Simulation summary

YTl2GaSe4 in P2/m; PET-OMat-S (machine-learned potential); mean atomic volume: 27.9 A^3/atom
PdAu3 in P-6m2; r2SCAN+rVV10; mean atomic volume: 16.7 A^3/atom
Ba6AgIn in P-6m2; MACE-MPA-0 (machine-learned potential); mean atomic volume: 46.2 A^3/atom
WGeSiS6 in P2; DFT (LDA); calculated bandgap: 0.30 eV